Compound; Symmetry; Functional; Remark; Result
CdZn2Te3; Cc; DFT (r2SCAN); -; hole mass (harmonic mean over directions) 0.222 m_e
rhombohedral Cd2Zn3STe4; R3m, No. 160; DFT (r2SCAN); -; hole mass (harmonic mean over directions) 0.254 m_e
orthorhombic YInSe3; Pnma, No. 62; DFT (LDA); -; hole mass (harmonic mean over directions) 0.343 m_e
monoclinic Sr4GeTeI2; P2/m, No. 10; r²SCAN+D3(BJ); doubtful; hole mass (harmonic mean over directions) 0.473 m_e
LiInO2; I-42d; DFT (PBEsol); -; "hole mass (harmonic mean over directions) 0.837 m_e; shear modulus (Hill average) 22.35 GPa; Young's modulus (Hill average) 60.82 GPa; elastic constant C11 75.44 GPa; elastic constant C12 67.92 GPa"
orthorhombic InAl2As3; Imm2, No. 44; DFT (PBEsol); -; "hole mass (harmonic mean over directions) 0.174 m_e; shear modulus (Hill average) 34.82 GPa; Young's modulus (Hill average) 88.95 GPa; Poisson's ratio (Hill average) 0.277; Vickers hardness (empirical estimate) 5.258 GPa"
GaAl3As3Sb; R3m; DFT (LDA); -; "hole mass (harmonic mean over directions) 0.170 m_e; highest zone-centre vibration of the computed cell 378.0 cm⁻¹"
Pb3SnTe4; C2/m; GAM; doubtful; hole mass (harmonic mean over directions) 0.162 m_e
NaLa2NbO6; R3; DFT (r2SCAN); -; hole mass (harmonic mean over directions) 2.761 m_e
LaFBrI; R3m; rVV10; doubtful; hole mass (harmonic mean over directions) 0.858 m_e
monoclinic In4AlGaN6; Pm, No. 6; DFT (r2SCAN); -; "hole mass (harmonic mean over directions) 0.206 m_e; highest zone-centre vibration of the computed cell 682.6 cm⁻¹; energy of mixing from In2GaN3 and In2AlN3 in the Pm structure 0.945 meV/atom"
orthorhombic Rb2Li2TeSe; Imma, No. 74; DFT (PBEsol); doubtful; hole mass (harmonic mean over directions) 0.814 m_e
orthorhombic CaMgSn2O6; Imm2, No. 44; DFT (r2SCAN); doubtful; hole mass (harmonic mean over directions) 1.797 m_e
wurtzite-stannite Ag2ZnSiS4; -; r²SCAN+D4; -; hole mass (harmonic mean over directions) 1.034 m_e
monoclinic La2AgAuO6; Pm, No. 6; DFT (PBEsol); -; "hole mass (harmonic mean over directions) 2.158 m_e; shear modulus (Hill average) 49.35 GPa; Young's modulus (Hill average) 129.1 GPa; highest zone-centre vibration of the computed cell 642.0 cm⁻¹; energy of mixing from LaAuO3 and LaAgO3 in the Ama2 structure -2.912 meV/atom; Poisson's ratio (Hill average) 0.308"
orthorhombic SrZn2O3; Cmmm, No. 65; DFT (PBEsol); doubtful; hole mass (harmonic mean over directions) 0.861 m_e
monoclinic AlGe3C3N; Pm, No. 6; HISS; -; "hole mass (harmonic mean over directions) 0.443 m_e; shear modulus (Hill average) 163.5 GPa; Young's modulus (Hill average) 390.0 GPa; highest zone-centre vibration of the computed cell 838.9 cm⁻¹; Poisson's ratio (Hill average) 0.193; Vickers hardness (empirical estimate) 24.69 GPa"
rhombohedral Li2HfWO6; R-3, No. 148; vdW-DF3-opt2; -; hole mass (harmonic mean over directions) 1.817 m_e
orthorhombic PbCd3SSe3; Pmm2, No. 25; OFR2; -; hole mass (harmonic mean over directions) 0.884 m_e
monoclinic KTlS; P2_1/m, No. 11; DFT (r2SCAN); -; hole mass (harmonic mean over directions) 0.973 m_e
monoclinic aluminium orthovanadate (AlVO4); C2/m, No. 12; WC; -; hole mass (harmonic mean over directions) 3.018 m_e
tetragonal K2PBr5; I4mm, No. 107; mBEEF; doubtful; hole mass (harmonic mean over directions) 1.950 m_e
La2ZnO4; I4/mmm; DFT (PBEsol); -; "hole mass (harmonic mean over directions) 0.721 m_e; shear modulus (Hill average) 57.34 GPa; Young's modulus (Hill average) 150.8 GPa; elastic constant C11 228.9 GPa; elastic constant C12 162.0 GPa"
cubic NaMgRhH6; F-43m, No. 216; DFT (r2SCAN); -; hole mass (harmonic mean over directions) 0.786 m_e